Compound  Case  Functional  Remark  Result
melt-quenched amorphous InGaZnO4 (quench rate 3 K/ps)  O atom (bonded to 3 In and 1 Zn; 3.32 Å from the defect) at an O vacancy holding one H (charge +1; as H on metal; the missing O was bonded to 2 In and 1 Zn; nearest metals Zn at 2.1 Å, In at 2.1 Å, In at 2.1 Å, Ga at 3.0 Å and Zn at 3.5 Å)  r2SCAN meta-GGA  such values missed their lab check; a learned potential made the glass  ¹⁷O quadrupolar coupling constant C_Q -2.75 MHz; electric field gradient asymmetry parameter 0.36
a-In-Zn-O (cation ratio In:Zn = 1:1)  O atom (bonded to 2 In and 1 Zn; 3.23 Å from the defect) at interstitial H (charge -1; as a hydroxyl; nearest metals In at 2.6 Å, In at 2.7 Å, In at 2.7 Å, Zn at 2.9 Å and Zn at 3.1 Å)  r2SCAN meta-GGA  such values missed their lab check; a learned potential made the glass; metals trap two of the electrons, and in HSE06 such forms are almost never as stable as charge +1; includes a lasting rearrangement of the glass  ¹⁷O quadrupolar coupling constant C_Q 5.04 MHz; electric field gradient asymmetry parameter 0.50
amorphous In-Ga-Zn oxide (In:Ga:Zn = 1:1:2)  O atom (bonded to 2 In and 1 Ga; 3.53 Å from the defect) at interstitial H (charge -1; as a hydroxyl; nearest metals In at 2.5 Å, In at 2.6 Å, In at 2.8 Å, Zn at 2.8 Å and Ga at 3.0 Å)  HSE06 on r2SCAN geometries  such values missed their lab check; a learned potential made the glass; metals trap two of the electrons, and in HSE06 such forms are almost never as stable as charge +1; includes a lasting rearrangement of the glass  ¹⁷O quadrupolar coupling constant C_Q 4.28 MHz
amorphous In-Ga oxide (In:Ga = 1:5)  O atom (bonded to 2 In and 1 Ga; 3.61 Å from the defect) at an O vacancy (charge +2; the missing O was bonded to 2 In and 2 Ga; nearest metals Ga at 2.0 Å, In at 2.4 Å, In at 3.0 Å, Ga at 3.1 Å and In at 3.3 Å)  r2SCAN meta-GGA  such values missed their lab check; a learned potential made the glass; includes a lasting rearrangement of the glass  ¹⁷O quadrupolar coupling constant C_Q 6.05 MHz; electric field gradient asymmetry parameter 0.51
amorphous oxide with a metal composition of In:Ga:Zn = 2:1:1  O atom (bonded to 2 In, 1 Ga and 1 Zn; 3.28 Å from the defect) at an O vacancy (charge +2; the missing O was bonded to 2 In, 1 Ga and 1 Zn; nearest metals Zn at 2.2 Å, Ga at 2.4 Å, In at 2.4 Å, In at 2.6 Å and Zn at 3.5 Å)  r2SCAN meta-GGA  such values missed their lab check; a learned potential made the glass  ¹⁷O quadrupolar coupling constant C_Q 4.21 MHz; electric field gradient asymmetry parameter 0.43